Compound	Symmetry	Case	Functional	Remark	Result
Mg<sub>2</sub>Zn<sub>3</sub>O<sub>5</sub>	No. 119	P = 1.5 GPa	DFT-r2SCAN	-	volume strain ε<sub>V</sub> -1.035 %
CsLaS<sub>2</sub>	No. 194	-	DFT-r2SCAN	-	elastic modulus C<sub>33</sub> 66.51 GPa; elastic modulus C<sub>44</sub> 19.02 GPa; VRH Poisson's ratio 0.270; polycrystalline longitudinal sound velocity 3.977 km s⁻¹; polycrystalline shear wave velocity 2.232 km s⁻¹; elastic Debye temperature θ<sub>D</sub> 231.0 K
LuZrTi<sub>4</sub>Co<sub>6</sub>	No. 139	-	DFT-r2SCAN	without LO-TO splitting	highest-frequency Γ mode without LO–TO splitting 315 cm⁻¹
MgTlF<sub>3</sub> fluoroperovskite	-	P = 2 GPa	mTASK	-	calculated E<sub>g</sub> 6.56 eV
Mg<sub>6</sub>SiAl	No. 123	-	DFT-r2SCAN	-	ρ(300 K) 9.4 μΩ cm
HfSnS<sub>3</sub>Te	No. 156	-	rVV10	without LO-TO splitting	highest-frequency Γ mode without LO–TO splitting 301 cm⁻¹
In<sub>2</sub>Al<sub>2</sub>P<sub>3</sub>As	No. 156	-	DFT-PBEsol	-	mean atomic volume 23.4 Å3/atom
Mo<sub>2</sub>Co<sub>5</sub>Pt	No. 38	-	DFT-r2SCAN	-	DOS within ~0.4 eV of E<sub>F</sub> 0.725 states/eV per atom; spin polarization near the Fermi level 11.85 %; Γ-point frequency of the computational cell's topmost phonon branch 277.7 cm⁻¹; maximum site-projected spin moment 1.073 μB; alloy formation enthalpy from the P63/mmc parent compounds MoCo<sub>3</sub> and MoPt<sub>3</sub> -11.28 meV/atom
Ru<sub>6</sub>GeSi<sub>2</sub>	No. 174	-	DFT-r2SCAN	-	calculated density 9.912 g cm⁻³; mean nearest-neighbour distance 2.390 angstrom; a-axis lattice constant 6.122 angstrom; unit cell dimension c 3.795 angstrom; average distance from the Ru site to the atoms in its nearest-neighbour shell 2.657 angstrom
Ta<sub>2</sub>W<sub>2</sub>Cu	No. 139	-	DFT-r2SCAN	-	minimum optical phonon frequency ω<sub>min</sub> at the Γ point (imaginary modes negative) 100.8 cm⁻¹; ρ<sub>ab</sub> (phonon-limited, 300 K) 32.22 μΩ cm; phonon-limited electrical resistivity ρ<sub>c</sub> at 300 K 48.95 μΩ cm; λ<sub>e</sub>-ph 0.626; mean free path l<sub>e</sub> of conduction electrons at 300 K 4.781 nm
CsKPdI<sub>3</sub>Cl	No. 6	-	SevenNet-l3i5 (machine-learned potential)	-	polycrystalline shear wave velocity 1.015 km s⁻¹; elastic Debye temperature θ<sub>D</sub> 94.47 K
Mg<sub>3</sub>Cd<sub>2</sub>HgS<sub>6</sub>	No. 156	-	PET-OMat-S (machine-learned potential)	without LO-TO splitting	highest-frequency Γ mode without LO–TO splitting 367 cm⁻¹
TiIrRhIn	No. 119	(001) plane strained biaxially by -0.5%	DFT-r2SCAN	-	lattice strain perpendicular to the (001) planes 0.542 %
CsRb<sub>2</sub>InBr<sub>3</sub>Cl	No. 6	-	DFT-r2SCAN	-	mean atomic volume 41.0 Å3/atom
CsLiCdTe<sub>2</sub>	No. 119	-	DFT-PBEsol	-	minimum optical phonon frequency ω<sub>min</sub> at the Γ point (imaginary modes negative) 48.27 cm⁻¹; average ε<sub>∞</sub> 6.173; orientation-averaged phonon thermal conductivity at 300 K 0.945 W m⁻¹ K⁻¹; κ<sub>L</sub> perpendicular to c at 300 K 1.106 W m⁻¹ K⁻¹; c-axis lattice thermal conductivity at 300 K 0.622 W m⁻¹ K⁻¹; κ<sub>l</sub>,avg (300 K, no isotope scattering) 0.956 W m⁻¹ K⁻¹
Y6Pd2Li3Ag	I4mm	-	SCAN	doubtful: it includes the strain energy of another functional's geometry	E<sub>f</sub> -0.37 eV/atom